DFT results

Compound; Space group; Case; Functional; Remark; Result
borophosphosilicate glass (Si28B6P4O75, B:P:Si = 3:2:14); -; one N2 molecule, deepest energy well in a single cell, centered 3.05 Å from the closest atom of the undisturbed matrix, with a closest contact of 2.91 Å between N and O; PBE0-D3(BJ) on r2SCAN+rVV10 geometries; "not checked against measurements; the glass is a bond-switching model"; energy of solution from the gas phase (negative if energetically favourable) -0.21 eV
hafnium nitride (HfN); Fm-3m; hydrogen trapped by the nitrogen vacancy, H neighboring 6 Hf, incl. N vacancy formation, μ_H from H2(g), μ_N from pure N; PBEsol on rescaled r2SCAN geometries; not checked against measurements; "solution energy without ZPE correction 2.99 eV; solution energy including r2SCAN zero-point energy 3.00 eV"
a-SiO2; -; one Ar atom, deepest energy well in a single cell, centered 3.12 Å from the closest atom of the undisturbed matrix, with a closest contact of 3.15 Å between Ar and O; r2SCAN on r2SCAN+rVV10 geometries; "not checked against measurements; a learned potential made the glass"; energy of solution from the gas phase (negative if energetically favourable) -0.05 eV
tungsten interstitial in amorphous WSi2; -; atom relaxed after insertion at the largest voids, unweighted mean over sites; RPBE on r2SCAN geometries; "not checked against measurements; a learned potential made the glass; the glass settled further at some sites"; incorporation energy with respect to bulk W 0.16 eV
interstitially incorporated K in H-containing amorphous SiBCN (8% H); -; charge state +1, EF at midgap, averaged over the lowest-energy site of each cell; r2SCAN+rVV10 on r2SCAN geometries; "not checked against measurements; the glass is a bond-switching model; the guest binds to a flaw of the glass in some cells; the glass settled further in some cells"; "incorporation energy with respect to bulk K -1.89 eV; solution energy relative to a free K atom -2.81 eV"
niobium carbide (NbC); Fm-3m; aluminum in an interstitial position (Al_i); RPBE on r2SCAN geometries; "not checked against measurements; the ideal crystal is unstable in this method"; E_sol(Al) vs. bulk Al 6.74 eV
Mo2N; I41/amd; Au on N's site; r²SCAN; "not checked against measurements; the host's order may not be its lowest; the perfect host can distort, which makes this less sure"; solution energy of Au relative to bulk Au and N2 7.15 eV
interstitial Mo solute atom in amorphous Si:H with c_H = 10 at.%; -; defect charge 0, energetically preferred site of each cell, arithmetic mean over cells; PBEsol on r2SCAN geometries; "not checked against measurements; a learned potential made the glass; the glass settled further in some cells; this method may prefer other sites"; "incorporation energy with respect to bulk Mo 0.39 eV; solution energy relative to a free Mo atom -6.73 eV"